Simulation summary

the gas-phase abstraction Mo(PhMe)2 + H → Mo(cyclo[C(CH2)CHCHCHCHCH])(PhMe) + H2 by PBE0-D3(BJ)//ωB97X-D3(BJ) (remark: the same calculation in ωB97M-V missed its lab check on activation energies) -> ΔH‡ (298 K, doublet path, vs. separated reactants) 17.3 kJ mol⁻¹
polar orthorhombic (Pca21) Hf0.5Zr0.5O2 with N on 3.12% of the anion sites and compensating vacancies on 1.56% of the O sites, polar-phase (111) in-plane lattice, ε∥ = +2%, this phase in its lowest-energy epitaxial orientation, single quasirandom Hf16Zr16O61N2 supercell by DFT-LDA (remark: not checked against measurements) -> relative energy (polar Pca2_1 film = 0) 0.0 meV per formula unit
AlEt3 adsorbed on bare β-Si3N4(0001), coverage 0.67 per nm², reacted: split into Al (on N) and 3 × C2H5 (on Si), 3 Al-C bonds opened by rev-vdW-DF2//r2SCAN+rVV10 (remark: not checked against measurements; counts from the monomer, though the vapour can be largely dimers; the surface is metastable, as it has a lower form; other products may be lower) -> reaction energy for chemisorption from the gas, with reaction at the surface (negative = exothermic) -7.77 eV
the gas-phase ligand exchange Ru(Me-amd)2(CO)2 + SiH(CH3)3 → RuH(Me-amd)(CO)2 + Si(CH3)3(N(C(CH3)(NCH3))(CH3)), Me-amd: N,N'-dimethylacetamidinate by r2SCAN-D4//ωB97X-D3(BJ) (ωB97X-V for some structures) (remark: not checked against measurements) -> ΔHr(T = 298 K) 15.5 kJ mol⁻¹
zirconium silicate (space group I41/amd, No. 141), complex formed by a Si vacancy defect and F at the O position, charge 0, spin 1/2, about Cs symmetry, nucleus: O with 1 O at 1.31 Å and 2 Zr at 2.17 to 2.84 Å, with the most spin, mean of 2 alike by HSE06 hybrid DFT -> p-orbital spin population in the atom's PAW sphere 0.412 electrons
niobium trialuminide (space group I4/mmm, No. 139), tI8 D0₂₂, shear loading on (110) toward [1-10], all other stresses relaxed by r2SCAN meta-GGA -> E_strain at shear strain γ = 1.4% 0.8 meV atom⁻¹, E_strain at shear strain γ = 3.5% 5.0 meV atom⁻¹, E_strain at shear strain γ = 7% 19.9 meV atom⁻¹, E_strain at shear strain γ = 10.5% 44.4 meV atom⁻¹, E_strain at shear strain γ = 14% 77.4 meV atom⁻¹, E_strain at shear strain γ = 17.5% 117.5 meV atom⁻¹
wurtzite beryllium oxide (space group P63mc, No. 186), complex formed by Li at the Be position and F at the O position, charge-state-specific ground-state geometry by HSE06 hybrid DFT (remark: not checked against measurements) -> formation energy change ΔE_form of the defect in charge state 0 for a -1.5% hydrostatic change in cell volume 110 meV, formation energy change ΔE_form of the defect in charge state 0 for a +1.5% hydrostatic change in cell volume -112 meV, formation enthalpy change of the defect in charge state 0 with -2% equibiaxial strain in the (001) plane 239 meV, formation enthalpy change of the defect in charge state 0 with +2% equibiaxial strain in the (001) plane -270 meV, change in defect formation energy at -1% strain under uniaxial stress along [100] for charge state 0, most favorable orientation 43 meV, change in defect formation energy at +1% strain under uniaxial stress along [100] for charge state 0, most favorable orientation -57 meV
monoclinic hafnium oxide, complex formed by Sr at the Hf position and Sn at the Hf position, charge-state-specific ground-state geometry by HSE06 hybrid DFT (remark: not checked against measurements) -> hydrostatic strain-induced shift in formation energy for charge state q = -2 at ΔV/V = -1.5%, with EF at the valence band maximum 311 meV, hydrostatic strain-induced shift in formation energy for charge state q = -2 at ΔV/V = +1.5%, with EF at the valence band maximum -300 meV, formation energy at -2% (001) biaxial strain relative to the unstrained crystal, charge state -2, Fermi level at the valence band maximum 600 meV, formation energy at +2% (001) biaxial strain relative to the unstrained crystal, charge state -2, Fermi level at the valence band maximum -541 meV, change in defect formation energy at -1% strain under uniaxial stress along [100], charge state -2, Fermi level at the VBM 166 meV, change in defect formation energy at +1% strain under uniaxial stress along [100], charge state -2, Fermi level at the VBM -173 meV